Simulation summary

MnCu5Zn6 (Immm) was studied in r2SCAN meta-GGA, where its volume per atom equals 13 Å^3/atom.
Within r2SCAN+U, CsTlPuCl6 (Cc, no. 9) is found to have a volume per atom of 32 Å^3/atom.